Calculated properties

Q: What does DFT-PBEsol give for a neutral missing germanium atom (VGe) (next to 1 Si and 3 Sn) in rhombohedral SnGe4Si9 (R3m) (42-atom host supercell, chemical potentials taken from the elemental phases)?
A: The formation energy is 0.43 eV.

Task: estimate the DFT-PBEsol result for a neutral missing rhodium atom (VRh) in tetragonal MgRhCo2C (P4/mmm) (30-atom host supercell, chemical potentials taken from the elemental phases).
Answer: formation energy 1.04 eV

Task: estimate the r2SCAN+D3(BJ) result for a neutral missing nitrogen atom (VN) in rhombohedral Zr2GaN (R3m) (28-atom host supercell, chemical potentials taken from the elemental phases).
Answer: formation energy 4.93 eV

Task: estimate the DFT-PBEsol result for a neutral missing titanium atom (VTi) in tetragonal TiAuAl2 (P4/mmm) (32-atom host supercell, chemical potentials taken from the elemental phases).
Answer: formation energy 1.91 eV

Task: estimate the r2SCAN+SOC result for a neutral missing titanium atom (VTi) (site 1 of 3) in trigonal Hf2Ti3Nb3C4 (P3m1) (48-atom host supercell, chemical potentials taken from the elemental phases) (remark: doubtful: it includes the strain energy of another functional's geometry).
Answer: formation energy 4.59 eV

Task: estimate the SevenNet-l3i5 (machine-learned potential) result for a neutral missing tin atom (VSn) in trigonal Zr6PdSn2 (P31m) (27-atom host supercell, chemical potentials taken from the elemental phases).
Answer: formation energy 2.85 eV

Task: estimate the BEEF-vdW result for neutral interstitial palladium (Pd_i) in trigonal LuPdAs (P31m) (27-atom host supercell, chemical potentials taken from the elemental phases) (remark: doubtful: it includes the strain energy of another functional's geometry).
Answer: formation energy 3.72 eV

Q: What does r2SCAN+rVV10+SOC give for a neutral missing lithium atom (VLi) in orthorhombic LiLaGe2 (Pnma) (32-atom host supercell, chemical potentials taken from the elemental phases) (remark: doubtful: it includes the strain energy of another functional's geometry)?
A: The formation energy is 1.23 eV.

Task: estimate the r2SCAN+SOC result for a neutral Al-on-Zr antisite in ZrGaAl2 (I4/mmm) (36-atom cell, from the pure elements) (remark: doubtful: it includes the strain energy of another functional's geometry).
Answer: formation energy 3.15 eV

Task: estimate the DFT-PBEsol result for a neutral missing aluminum atom (VAl) (10-fold site) in orthorhombic Y3Co2Al9 (Immm) (28-atom host supercell, chemical potentials taken from the elemental phases).
Answer: formation energy 1.83 eV

Task: estimate the DFT-PBEsol result for a neutral missing gallium atom (VGa) in orthorhombic ordered In0.6Ga0.4N (Imm2) (30-atom host supercell, chemical potentials taken from the elemental phases).
Answer: formation energy 7.58 eV

Q: What does SevenNet-0+D3(BJ) (machine-learned potential) give for a neutral missing aluminum atom (VAl) in orthorhombic ordered Sc0.25Ga0.5Al0.25N (Cmmm) (32-atom host supercell, chemical potentials taken from the elemental phases)?
A: The formation energy is 8.35 eV.

Q: What does PET-OMat-S (machine-learned potential) give for a neutral missing calcium atom (VCa) (8-fold site) in triclinic Ca3IrSn3 (P-1) (28-atom host supercell, chemical potentials taken from the elemental phases)?
A: The formation energy is 2.48 eV.

Q: What does rVV10 give for a neutral S vacancy in Pt3S4Te2 (C2/m) (27-atom cell, from the pure elements)?
A: The formation energy is 1.72 eV.

Task: estimate the vdW-DF result for a neutral zirconium-on-magnesium antisite defect (ZrMg) in cubic MgZrPdZn (F-43m) (32-atom host supercell, chemical potentials taken from the elemental phases) (remark: doubtful: it includes the strain energy of another functional's geometry).
Answer: formation energy 1.06 eV

Q: What does vdW-DF-cx give for a neutral missing selenium atom (VSe) (next to 3 Ca and 3 La) in rhombohedral Ca3La5Se8 (R-3m) (32-atom host supercell, chemical potentials taken from the elemental phases) (remark: doubtful: it includes the strain energy of another functional's geometry)?
A: The formation energy is 5.02 eV.